Simulation summary

cubic SrCl2(110) on a β-SiB3(010) substrate by r²SCAN+rVV10 -> separation work 0.47 J m⁻², minimum interfacial distance 2.33 angstrom, dipole potential step across the interface -1.45 eV
bilayer with ZrS2 on top of SnSe2 by r²SCAN+rVV10 -> interfacial binding energy (Eb) 13.20 meV/Å^2, d_interlayer 3.397 angstrom, interlayer dipole step 0.081 eV
B2 VTc(100)/monoclinic MnPS3(001) interface by r²SCAN+rVV10 with HSE06 band edges (remark: this method failed a lab check: a barrier's change between two metals on one substrate) -> electron barrier height 1.44 eV, hole barrier height 1.55 eV
cubic Pd3Sn(100) on a tetragonal Cu2WS4(001) substrate by r²SCAN+rVV10 (remark: this method failed a lab check: work of separation) -> separation work 1.55 J m⁻²
β-Ga2O3/β-AlIn0.25Ga0.75O3 heterojunction, coherently strained to (001)-oriented β-Ga2O3 by a dielectric-dependent hybrid with spin–orbit coupling -> conduction-band offset (β-AlIn0.25Ga0.75O3 minus β-Ga2O3) 0.528 eV, calculated band gap Eg of β-Ga2O3 5.041 eV, calculated band gap Eg of β-AlIn0.25Ga0.75O3 5.706 eV
monolayer TiS3 on Al(110) by r²SCAN+rVV10 (remark: the sheet didn't stay whole) -> unrelaxed work of separation W_sep 1.819 J m⁻², out-of-plane spacing between the 2D layer and the electrode 2.167 angstrom, work function Φ of the contact 4.130 eV, ΔE_vac on adding the sheet 0.842 eV
cubic AuZn(100)/cubic CdS(110) interface by r²SCAN+rVV10 with HSE06 band edges (remark: this method failed a lab check: a barrier's change between two metals on one substrate) -> electron barrier height 0.33 eV, hole barrier height 1.78 eV
MoSi2-type TaNi2(001) on a tetragonal ThOTe(001) substrate by r²SCAN+rVV10 (remark: this method failed a lab check: work of separation) -> separation work 1.36 J m⁻²
KNb0.5Sb0.5O3/SrZr0.75Hf0.25O3 heterojunction, coherently strained to (001)-oriented PrScO3 by a dielectric-dependent hybrid with spin–orbit coupling (remark: this method failed a lab check: barrier for electrons) -> conduction-band offset (SrZr0.75Hf0.25O3 minus KNb0.5Sb0.5O3) 1.634 eV
cubic TiIr3(100) on an orthorhombic SrZrO3(101) substrate by r²SCAN+rVV10 (remark: this method failed a lab check: work of separation) -> separation work 2.02 J m⁻²
Pd2Si(11−21)–Cu(111) interface by r²SCAN+rVV10 -> ideal work of separation (W_sep) 3.05 J m⁻², work of adhesion (capped at twice the metal surface energy) 3.05 J m⁻², angle of contact 50 °, vertical distance across the interface 1.88 angstrom
FeIr on amorphous HfO2 by r²SCAN (remark: a learned potential made the glass) -> vacuum work function of the electrode cleaved from the insulator 4.560 eV, unrelaxed work of separation 2.095 J m⁻²
rhombohedral La2GeI2(0001) on a monoclinic Ga4GeO8(20-1) substrate by r²SCAN+rVV10 -> separation work 0.19 J m⁻², minimum interfacial distance 3.21 angstrom, dipole potential step across the interface -0.85 eV
NiGe(001) contact to Ge(001) with nitrogen substituted for germanium at the interface, 1.03×10¹⁴/cm² by HSE (remark: another sort of site lies lower; the contact is strongly strained; the reference site may not be converged; an idealized interface; the same calculation in r2SCAN failed its lab check) -> energy change on moving the impurity from bulk germanium to the interface -1.90 eV, segregation energy from bulk NiGe -2.73 eV, dopant energy difference (NiGe interior minus Ge interior) 0.84 eV
WSi2 on Si(001), with segregated Pd by r²SCAN -> interface energy 1.46 J m⁻²
InAlP2(001) covered by PtGe2 by r²SCAN with HSE06 band edges (remark: this method failed a lab check: a barrier's change between two contacts on one III–V crystal; this method failed a lab check: a barrier's change between two nitrides or other such compounds on Si or Ge) -> electron barrier height 1.34 eV, hole barrier height 0.89 eV
TiV–a-ZrO2 interface by r²SCAN with HSE06 band edges (remark: a learned potential made the glass; doubtful) -> hole barrier height 4.059 eV
Pt3La–a-HfO2 interface by r²SCAN (remark: a learned potential made the glass) -> vacuum work function of the electrode cleaved from the insulator 2.952 eV, unrelaxed work of separation 2.391 J m⁻²
Si(110) covered by Sc3Si5, with Ge segregation by r²SCAN with HSE06 band edges (remark: this method failed its lab check) -> electron barrier height 0.72 eV, hole barrier height 0.40 eV
a-MgO/InGaSb2 stack by dielectric-dependent PBE0 (remark: a learned potential made the glass; this method failed its lab check) -> calculated gate dielectric bandgap 5.660 eV
Ir3Fe–a-ZrO2 interface by r²SCAN (remark: a learned potential made the glass) -> vacuum work function of the electrode cleaved from the insulator 4.992 eV, unrelaxed work of separation 2.107 J m⁻²
Al0.375Ga0.625P/GaP on GaP(001) by HSE06 with spin–orbit coupling -> conduction-band offset (GaP minus Al0.375Ga0.625P) 0.220 eV, valence-band offset (Al0.375Ga0.625P minus GaP) -0.217 eV, calculated band gap Eg of Al0.375Ga0.625P 2.215 eV, calculated band gap Eg of GaP 2.218 eV
tetragonal NbTe4(100) on a tetragonal InGaP2(100) [zincblende (110)] substrate by r²SCAN+rVV10 (remark: this method failed a lab check: work of separation) -> separation work 0.50 J m⁻²
ML ZrSe3 on an As(0001) electrode by r²SCAN+rVV10 with HSE06 band edges (remark: this method failed a lab check: a barrier's change between two contacts, against spectra) -> electron barrier height 0.414 eV, hole barrier height 0.81 eV